Simulation summary

compound	symmetry	case	method	remark	result
thortveitite-type indium disilicate	-	(110) face, 15.4-Å-thick slab	LDA	-	surface energy per unit area 1.1 J m⁻²
tetragonal rutile tin dioxide	-	(001) face, 6.4-Å-thick slab	PBE	doubtful: it includes the strain energy of another functional's geometry	surface energy per unit area 1.6 J m⁻²
vanadium pentoxide (V2O5)	#59	(010) face, 17.4-Å-thick slab	LDA	-	average nearest-neighbor distance 1.687 Å; slab thickness between the outermost nuclei 15.92 Å; minimum nearest-neighbour distance 1.587 Å
Fe2CoPd	#51	-	PBEsol	-	electronic density of states near the Fermi level (within about 0.4 eV) 0.787 states/eV per atom; spin polarization ratio near the Fermi energy -58.29 %; highest spin magnetic moment among all atomic sites 2.831 Bohr magnetons
LiFeP	#129	neutral O in an interstitial position, pure-element reservoirs, 24-atom supercell	PBE	-	E_f 0.2 eV
Cd2SeTe	P3m1	(11-20) surface, 8.9 Å film	PBE	-	electron affinity (EA) 4.0 eV
Ga2Al3PAs4	#119	-	PBEsol	-	elastic modulus C13 54.89 GPa; elastic modulus C33 111.2 GPa; elastic modulus C44 53.97 GPa
CaCoNiP2	#119	-	PBEsol	-	electronic density of states near the Fermi level (within about 0.2 eV) 0.723 states/eV per atom; spin polarization ratio near the Fermi energy -27.98 %; highest spin magnetic moment among all atomic sites 0.485 Bohr magnetons
Cd4HgSe2Te3	#44	-	HSE06@PBE	-	calculated max. energy gap near E_F 0.816 eV; calculated E_LUMO − E_HOMO 0.816 eV
NiRu	P4/mmm	(101) surface, 4.2 Å film	AM05	-	work function φ 5.0 eV
LiC6	P6/mmm	(10-10) surface, 14.9 Å film	PBEsol	-	surface energy per unit area 4.1 J m⁻²
AlInGa2Sb4	#6	-	PBE	-	average distance between In and its 4 nearest neighbours 2.843 Å; average distance between Al and its 4 nearest neighbours 2.711 Å